r²SCAN+U gives MgFe₅V₆O₂₄ [P1] a volume of 13.0 Å³/atom.
r²SCAN predicts that Gd₂Zr₂O₇ [Fd3̄m] has a volume of 13.4 Å³/atom.
GGA-PBEsol predicts that TiRuTe [F4̄3m] has a volume of 18.6 Å³/atom.
r²SCAN+rVV10 predicts that W₃Te₂S₄ [C2] has a volume of 21.0 Å³/atom.
HSE06+D3 gives Ba3SrTe4 [Pm-3m] a volume of 39.9 Å³/atom.
HSEsol predicts that Cd₉Zn₂InPTe₁₁ [P3m1] has a volume of 32.1 Å³/atom.
r²SCAN+rVV10 predicts that KYCdSeS₂ [R3m] has a volume of 26.5 Å³/atom.
r²SCAN predicts that BiSb2O6 [C2/c] has a volume of 13.1 Å³/atom.